When Mn4InC2As (space group No. 187) is calculated with DFT-r2SCAN, the ΔE_f is -0.07 eV/atom.